First-principles data

| Crystal | Space group | System | Theory | Remark | Result |
|---|---|---|---|---|---|
| CH$_4$ on the Si-terminated (110) surface of Mo$_3$Si | - | - | rev-vdW-DF2 | - | zero-point energy change on adsorption 0.01 eV; net Bader charge on the adsorbate -0.03 e; work function change on adsorption (one adsorbate per 1.35 nm²) -0.06 eV; highest harmonic wavenumber of the adsorbate 3054 cm-1 |
| the gas-phase reaction Ga(OEt) → Ga + OEt | - | - | a collision-limit estimate on r2SCAN-D4//PBE0-D3(BJ) | not checked against measurements | log10 of an upper bound on the high-pressure rate constant in s⁻¹ (200 °C) -25.6; log10 of an upper bound on the high-pressure rate constant in s⁻¹ (300 °C) -18.2; log10 of an upper bound on the high-pressure rate constant in s⁻¹ (400 °C) -12.9 |
| interstitial O$_2$ in low-density a-InGaZnO$_4$ (4.75 g/cm³) | - | at a site beside a void where it rests at charge 0 as a triplet O2 molecule, with O bonded to no metal, and O bonded to Zn at 2.45 Å, Fermi level at the conduction band minimum, against O2 gas | HISS | a learned potential made the glass; not checked against measurements, and a related check on crystals missed; without dispersion; one site in one model | formation energy (charge 0) -0.04 eV |
| (11-20) facet of α-AlF$_3$ | - | reaction Al* + 3 F* + CH4(g) → Al vacancy + AlF2(CH3)(g) + HF(g) at a top Al atom (originally bonded to 5 F), 1.39 nm² cell | r2SCAN+rVV10 | this method missed its lab check on which materials etch | overall reaction energy per atom removed 6.05 eV |
| hydrolysis of the Si–Br bond in Si(SiH$_3$)$_3$–Br (a cluster model of halogen-etched silicon) in aqueous solution | - | 3 further explicit waters, in pure water, associative path | DLPNO-CCSD(T)/CBS//B3LYP-D4 plus ωB97M-V/SMD solvation | this method missed its lab check | Gibbs energy of the reactant complex relative to the separated reactants (25 °C) 26.1 kJ/mol; Gibbs energy of the intermediate relative to the separated reactants (adduct, 25 °C) 21.8 kJ/mol; Gibbs energy of the second transition state relative to the separated reactants (Si-Br breaks and H transfer, 25 °C) 31.4 kJ/mol; Gibbs energy of the product complex relative to the separated reactants (25 °C) 14.1 kJ/mol |
| amorphous SiO2 with 4.1 OH per nm² | - | band of the O-H stretch of hydrogen-bonded OH bonded to Si (the 3rd highest in wavenumber of 3 such; one mode per cell) at the reacting site before the step O-H* + O-Hf(C5H5)(NMe2)2* → (O)2Hf(C5H5)(NMe2)* + HNMe2 (earlier: HfCp(NMe2)3 binds at O-H and loses NMe2 as HNMe2), 1.5 nm² cell | rev-vdW-DF2 | one small patch, and a learned potential made the glass | mean length of the stretching bonds 1.011 Å |
| vapor-phase Cu(O$_2$CH) splitting into one copper atom and O$_2$CH | - | - | CCSD(T)//ωB97X-D3(BJ) | not checked against measurements | bond dissociation energy at 0 K 3.86 eV |
| diamond cubic Si | Fd-3m | Se on Si's site next to interstitial O, charge 0, atom: Se with 4 Si at 2.43 to 2.62 Å and 1 O at 2.91 Å, part of the defect | HSE06 ΔSCF on r2SCAN geometries | such values missed their lab check, which had only other elements; one k-point can split like atoms by about 0.3 eV; less sure, as charge may have moved towards the hole | core-level Se 3d binding-energy shift (relative to Se on Si's site at charge 0) -0.06 eV |
| CoSi | P2$_1$3, No. 198 | P substitutional on Si (P$_{\mathrm{Si}}$) | PBEsol + defect scattering theory | not checked against measurements; only the initial slope, as a whole at.% may add far less; may not be converged with the cell's size | residual resistivity in the dilute limit 44.2 μΩ cm per at.% |
| monolayer WSe$_2$ with an adsorbed Nb_5 cluster | - | lowest heaped or upright form | r2SCAN+rVV10 | the program warned about an electronic state | shortest Nb-Nb distance within the cluster 2.34 Å; shortest distance to a surface Se atom 2.50 Å; net Bader charge on the cluster 1.55 e; net Hirshfeld spin moment on the cluster 0.6 μB; adhesion energy against the free cluster frozen in this shape (positive if bound) 3.83 eV |
| gas-phase reaction Hf(CH3O)3Cp + HOSiH2OSiH2OH → Hf(OSiH2OSiH2OH)(CH3O)3 + CpH | - | second reactant: a molecular model of a pair of neighbouring silanols; surface modeled: silica | PW6B95-D3(BJ)//ωB97X-D3(BJ) | not checked against measurements; a proton relay through the neighboring OH wasn't searched, and can be far lower; another of the model's groups binds in the highest saddle, which may lie too low | activation enthalpy at 298 K (from separated reactants, singlet path) -5.6 kJ/mol |
| amorphous Al2O3 with 7.2 OH per nm² | - | reaction SiMe3(NMe2) → SiMe3* + NMe2* (SiMe3(NMe2) = (dimethylamino)trimethylsilane), 1.11 nm² cell, gas at 10 Pa | transition-state theory on r2SCAN+rVV10 | this method missed its lab check on sticking probabilities; one patch of a glass that a learned potential made; the slab has a lower form; with estimated vibrations | log10 of the prefactor of the reaction from the adsorbed state in s⁻¹ (250 °C) 13.1; log10 of the rate constant of the reaction from the adsorbed state in s⁻¹ (250 °C) -0.4 |
| NH$_3$* → NH$_2$* + H* on EtCp-precovered Ir(111) (1.2 EtCp/nm²) | - | 1.61 nm² cell | optB88-vdW//rev-vdW-DF2 | the same calculation in rev-vdW-DF2 missed its lab check on clean surfaces' barriers | activation barrier from the adsorbed reactant 1.21 eV; reverse activation barrier from the separately adsorbed products 0.74 eV |
| one Sb atom on free-standing monolayer 1T-HfS2 with two S vacancies, one in each face and as close as they can be | - | - | rev-vdW-DF2 on r2SCAN+rVV10 geometries | the same calculation in r2SCAN+rVV10 missed its lab check; may not be converged | binding energy (at its deepest site, against the free atom, positive if bound) 4.14 eV; energy relative to the free atom (at the transition state for passing through) -2.07 eV; energy relative to an adatom on the pristine sheet (at its deepest site) -3.34 eV; energy relative to an adatom on the pristine sheet (at the transition state for passing through) -1.27 eV |
| interstitial H in the near-interface region of a pseudomorphic Al$_{0.25}$Ga$_{0.75}$N/GaN(0001) heterostructure | - | 5.2 Å into the Al0.25Ga0.75N from interface 2, the N face, (000-1), of GaN against Al0.25Ga0.75N, bonded to 1 Ga + 1 N at charge +1, bonded to 3 Ga at charge -1 | HISS | one site in one model; a metastable level in HSE06; the same calculation in HSE06 missed its lab check | transition level above valence band of GaN (0/-1) 2.27 eV |
| substrate-free HfO$_2$ film 3 cation layers thick, cut parallel to the (111) plane of the cubic Fm-3m crystal | - | bare, held to its symmetry | r2SCAN on r2SCAN+rVV10 geometries | not checked against measurements; keeps its phase only while its symmetry is held | surface energy (mean of both faces) 1.09 J/m2; energy relative to the bulk monoclinic (P21/c) phase 734.1 meV per cation; magnitude of the difference between its faces' vacuum levels 0.00 eV |
| gas-phase silylation Ir(EtCp)(cod) + SiH4 → Ir(SiH3)(cod) + EtCpH | - | EtCpH: 1-ethylcyclopentadiene, cod: 1,5-cyclooctadiene | PW6B95-D3(BJ)//ωB97X-D3(BJ) | not checked against measurements | transition-state enthalpy at 298 K (relative to the separated reactants, singlet path, step 2 of 2) 127.3 kJ/mol |
| MoCl$_5$ on substrate-free graphene | - | coverage 0.77 per nm², intact | r2SCAN+rVV10 | - | net Bader charge on the adsorbate -0.37 e; work function change on adsorption 1.38 eV; magnitude of the adsorbate's Hirshfeld spin moment 1.38 μB |
| GaCl$_2$(H$_2$O)-AsH$_2$ + Br$_2$ reaction in water (Ga–As bond oxidation, cluster model of GaAs) | - | 3 further explicit waters, etchant at 1 mol/L, multistep oxidation | LC-ωPBE-D3(BJ)/SMD//B3LYP-D4 | this method missed its lab check; includes the metal's uptake of water; the metal may hold too few waters | Gibbs energy of the reactant complex relative to the separated reactants (25 °C) 0.6 kJ/mol; Gibbs energy of the first transition state relative to the separated reactants (As-Br forms and Br-Br breaks, 25 °C) 0.9 kJ/mol; Gibbs energy of the first intermediate relative to the separated reactants (with the bond whole and no new group other than water on the metal after the oxidant has split, 25 °C) -141.2 kJ/mol; Gibbs energy of the second transition state relative to the separated reactants (As-O forms, As-Br breaks and H transfer, 25 °C) -23.0 kJ/mol; Gibbs energy of the second intermediate relative to the separated reactants (with the bond whole and no new group other than water on the metal after the oxidant has split, 25 °C) -145.3 kJ/mol; Gibbs energy of the third intermediate relative to the separated reactants (with the bond whole and no new group other than water on the metal after the oxidant has split, 25 °C) -148.3 kJ/mol |
| electron-attachment-induced AsH$_3$ loss from gas-phase TiCl$_4$(AsH$_3$) giving TiCl$_4$⁻ | - | - | ωB97M-V//ωB97X-D3(BJ) | not checked against measurements; far from the other functionals | thermochemical threshold energy at 0 K -3.09 eV |
| wurtzite AlN with Zn on 16.7% of the cation sites and Hf on 16.7% of the cation sites | - | (0001) film at -2% biaxial strain, one quasi-random Al32Zn8Hf8N48 cell | r2SCAN+rVV10 | this method missed its lab check | optical permittivity perpendicular to c 5.06; optical permittivity along c 5.29 |
| random wurtzite Ga0.917B0.083N alloy | - | - | DFT-r2SCAN | - | mean Bader charge of Ga 1.66 e; mean Bader charge of B 2.19 e; mean Bader charge of N -1.71 e |
| charge-compensated Pb-doped tetragonal Hf$_{0.5}$Zr$_{0.5}$O$_2$ (P42/nmc) with Pb on 3.12% of cation sites and vacancies on 1.56% of O sites | - | stress-free, one quasi-random Zr16Hf15PbO63 cell | DFT (LDA) | the same calculation in r2SCAN+rVV10 missed its lab check | energy relative to the polar Pca21 phase 34.3 meV per formula unit |
| Al$_7$InN$_8$ | Cm, No. 8 | Ru substitutional on In (Ru$_{\mathrm{In}}$), an ordered alloy, with the pure elements as reservoirs | rev-vdW-DF2 with HSE06 band edges | not checked against measurements | formation energy with Fermi level in mid gap 2.36 eV; most stable charge with Fermi level in mid gap 1 e |